Computed values

LAK on r²SCAN geometries gives an O atom (bonded to 3 In and 1 Zn; 2.76 Å from the defect) at an O vacancy holding one H (charge +1; as H on metal; the missing O was bonded to 2 In, 1 Ga and 1 Zn; nearest metals Ga at 1.7 Å, In at 2.2 Å, In at 2.3 Å, Zn at 2.7 Å and Ga at 3.2 Å) in amorphous In-Ga-Zn oxide (In:Ga:Zn = 3:1:1) (remark: such values missed their lab check; a learned potential made the glass; includes a lasting rearrangement of the glass) a ¹⁷O QCC (C_Q) of -2.47 MHz.
LAK on r²SCAN geometries gives an O atom (bonded to 1 Ga and 3 Zn; 3.48 Å from the defect) at an O vacancy holding two H (charge +2; as one H on metal and a hydroxyl; the missing O was bonded to 1 Ga and 3 Zn; nearest metals Zn at 1.7 Å, Zn at 2.0 Å, Zn at 2.9 Å, Ga at 3.0 Å and Zn at 3.1 Å) in amorphous gallium zinc oxide with an atomic Ga:Zn ratio of 1:2 (remark: such values missed their lab check; a learned potential made the glass; includes a lasting rearrangement of the glass) a ¹⁷O QCC (C_Q) of -2.78 MHz.
HSE06 on r²SCAN geometries gives an O atom (bonded to 1 Ga and 2 Zn at 1.82 to 2.03 Å) in a-InGaZnO (In:Ga:Zn = 1:3:6) (no defects, quench #8) (remark: such values missed their lab check; a learned potential made the glass) a ¹⁷O QCC (C_Q) of -4.73 MHz.
HSE06 on r²SCAN geometries predicts that an O atom (bonded to 3 In and 1 Ga; to 2 In and 1 Ga without the defect; 3.43 Å from the defect) at interstitial H (charge -1; as a hydroxyl; nearest metals In at 2.6 Å, In at 2.6 Å, In at 3.0 Å, In at 3.0 Å and Ga at 3.2 Å) in amorphous In-Ga oxide (In:Ga = 3:1) (remark: such values missed their lab check; a learned potential made the glass; it may ionize in a larger cell; metals trap two of the electrons, and in HSE06 such forms are almost never as stable as charge +1; includes a lasting rearrangement of the glass) has a ¹⁷O QCC (C_Q) of -2.58 MHz.
HSE06 on r²SCAN geometries predicts that an O atom (bonded to 2 Ga and 1 Zn at 1.81 to 1.92 Å) in amorphous In-Ga-Zn oxide (In:Ga:Zn = 1:1:2) (defect-free, quenched sample 8) (remark: such values missed their lab check; a learned potential made the glass) has a ¹⁷O QCC (C_Q) of 3.72 MHz.
LAK on r²SCAN geometries gives an O atom (bonded to 2 In and 1 Ga; 3.54 Å from the defect) at interstitial H (charge +1; as a hydroxyl; nearest metals Ga at 2.3 Å, Ga at 2.7 Å, In at 2.7 Å, Ga at 2.8 Å and Ga at 2.9 Å) in amorphous indium gallium oxide with an atomic In:Ga ratio of 1:2 (remark: such values missed their lab check; a learned potential made the glass; includes a lasting rearrangement of the glass) a ¹⁷O QCC (C_Q) of 5.22 MHz.
LAK on r²SCAN geometries predicts that an O atom (bonded to 2 In and 2 Ga; 3.13 Å from the defect) at an O vacancy holding one H (charge -1; as H on metal; the missing O was bonded to 1 In, 1 Ga and 1 Zn; nearest metals Zn at 1.7 Å, In at 2.0 Å, Ga at 2.6 Å, Ga at 3.4 Å and Ga at 3.6 Å) in melt-quenched amorphous InGaZnO₄ (quench rate 3 K/ps) (remark: such values missed their lab check; a learned potential made the glass; metals trap two of the electrons, and in HSE06 such forms are almost never as stable as charge +1) has a ¹⁷O QCC (C_Q) of 2.88 MHz.
HSE06 on r²SCAN geometries predicts that an O atom (neighbours Zn at 1.96 Å (which has 4 O), Zn at 2.01 Å (4 O), Zn at 2.09 Å (3 O), In at 2.11 Å (5 O); 2.73 Å from the defect) at an O vacancy holding one H (charge -1; as H on metal; the missing O was bonded to 2 In and 2 Zn; nearest metals Zn at 1.8 Å, In at 1.8 Å, Zn at 2.3 Å, In at 2.3 Å and Zn at 3.3 Å) in amorphous In-Zn oxide (In:Zn = 2:1) (remark: such values missed their lab check; a learned potential made the glass; the structure isn't a minimum in HSE06; it may ionize in a larger cell; metals trap two of the electrons, and in HSE06 such forms are almost never as stable as charge +1) has a ¹⁷O QCC (C_Q) of 1.35 MHz and an asymmetry parameter η of the electric field gradient tensor of 0.41.